α-cristobalite SiO2(101) with 4.9 single silanols per nm², band of the Si-O stretch of OH bonded to Si (mixed with the bend of OH bonded to Si; motion of the slab's own bonds; 5 modes per cell) at the reacting site before the step O-H* + Ru(EtCp)(dmpd) → O-Ru(dmpd)* + EtCpH (dmpd = 2,4-dimethylpentadienyl), 1.6 nm² cell
functional: GGA-PBEsol
mean internuclear distance r of the bonds taking part in the stretch: 1.641 Å

otherwise H-covered Ge(110), band of the Ge-H stretch of GeH bonded to three Ge (3 modes per cell) at the reacting site after the step BH3(g) → BH2* + H* (at two bonded surface atoms (bare Ge and bare Ge)), 1.4 nm² cell
functional: rev-vdW-DF2
remark: the product may have lower forms
mean internuclear distance r of the bonds taking part in the stretch: 1.556 Å

clean W(110), band of the Mo-Cl stretch of Cl bonded to Mo (one mode per cell) at the reacting site before the step MoO2Cl* → MoO2* + Cl* (earlier: MoO2Cl2 dissociates at its bond to Cl), 1.1 nm² cell
functional: r²SCAN+rVV10
remark: other bonds also changed, which the equation doesn't show
mean internuclear distance r of the bonds taking part in the stretch: 2.292 Å
Cartesian interatomic force constant along the bond: 11.7 eV/Å²

Si(100)-(2×1), with one OH and one H on each dimer, and every OH on the same side of the row, band of the Si-O stretch of OH bonded to Si (2 modes per cell) at the reacting site before the step O-H* + MoO2Cl2 → O-MoO2Cl* + HCl, 1.2 nm² cell
functional: GGA-PBEsol
mean internuclear distance r of the bonds taking part in the stretch: 1.677 Å